Simulation summary

| Compound | Symmetry | Case | Theory | Remark | Surface energy per unit area [J m-2] | observed |
|---|---|---|---|---|---|---|
| RuY₃ | Pnma | (010) face, 4.5 Å thick film | DFT (PBEsol) | - | 0.99 | - |
| ordered PbS₀.₅Se₀.₅ | R3̄m | (112̄0) face, 8.6 Å thick film | PET-OMAD-S (machine-learned potential) | - | 0.34 | - |
| hcp copper | - | (0001) face, 10.3 Å thick film | DFT (PBEsol) | - | 1.63 | Cu (Fm-3m): mean surface energy 1.65 J/m² |
| indium | P6₃/mmc | (0001) face, 5.5 Å thick film | PET-OMAD-S (machine-learned potential) | - | 0.42 | In (phase not stated): mean surface energy 0.674 J/m² (high temperature, printed temperature unit doubtful) |
| ordered CdS₀.₅Se₀.₅ | P4/mmm | (110) face, 13.8 Å thick film | PET-MAD-S 1.6 (machine-learned potential) | - | 0.31 | - |
| B2 cesium hydride | - | (110) face, 13.6 Å thick film | DFT (r2SCAN) | doubtful: it includes the strain energy of another functional's geometry | 0.20 | - |
| InSc₅N₆ | C2/m | (100) face, 4.8 Å thick film | DFT (r2SCAN) | - | 3.30 | - |
| CoFeMn | I4mm | (100) face, 5.6 Å thick film | DFT (r2SCAN) | doubtful: it includes the strain energy of another functional's geometry | 2.17 | - |